First-principles data

| Compound | Symmetry | Method | E_f [eV per atom] | experiment |
|---|---|---|---|---|
| MoSi2-type Al2Fe | No. 139 | r2SCAN | -0.26 | Al2Fe (P-1): formation enthalpy = -18.9 kcal/mol (298 K) |